Computed values

PBEsol run on CdSc2O4 (No. 111), on the lattice of CdGa2O4 (remark: without LO-TO splitting) finished: highest zone-center phonon frequency = 688 cm⁻¹